Computed values

We ran r²SCAN on Sr2PrCu2GaO7 (#46) and found that its total moment (4f moments not included) is 0.00 μB per formula unit.

When Cs$_{3}$Tm$_{3}$PuS$_{8}$ (R$\bar{3}$m, no. 166) is calculated with r²SCAN+rVV10, the total moment (4f moments not included) is 4 μB per formula unit and the magnetisation excluding the 4f contribution is 0.11 T.